1. HfZrRuIr (F-43m, No. 216): r²SCAN NN Hf–Ir separation 2.83 Å, NN Hf–Ru separation 2.83 Å, NN Zr–Ru separation 2.83 Å
2. CrFeIr2 (Pmmm): r²SCAN NN Fe–Ir separation 2.63 Å, NN Cr–Ir separation 2.65 Å
3. Ba4Bi3NiO12 (Im-3m, No. 229): r2SCAN+U NN Bi–O separation 2.11 Å, NN Ni–O separation 2.14 Å, NN Ba–O separation 3.00 Å
4. Yb2RhIrO6 (C2/m, No. 12): r²SCAN NN Ir–O separation 2.00 Å, NN Rh–O separation 2.02 Å, NN Yb–O separation 2.22 Å
5. ScNbO4 (C2/c, No. 15): r²SCAN NN Nb–O separation 1.86 Å, NN Sc–O separation 2.14 Å
6. NiF3 (C2/m, No. 12): r2SCAN+U+rVV10 NN Ni–F separation 1.79 Å
7. La6CoPd3 (P21/c): r²SCAN NN La–Co separation 2.61 Å, NN La–Pd separation 2.90 Å
8. LiAgBr2 (P-4m2, No. 115): r2SCAN+rVV10 NN Li–Br separation 2.51 Å, NN Ag–Br separation 2.68 Å
9. Y4AlSbS9 (Aea2, No. 41): r²SCAN NN Al–S separation 2.25 Å, NN Sb–S separation 2.45 Å, NN Y–S separation 2.68 Å
10. Ti3V (Fm-3m, No. 225): r²SCAN closest Ti–Ti contact distance 2.80 Å, NN Ti–V separation 2.80 Å
11. Fr2Zn2S3 (C2/m, No. 12): r2SCAN+rVV10 NN Zn–S separation 2.27 Å, NN Fr–S separation 3.37 Å
12. PaCoAu (Cmcm): r²SCAN closest Co–Co contact distance 2.60 Å, NN Co–Au separation 2.63 Å, NN Pa–Co separation 2.64 Å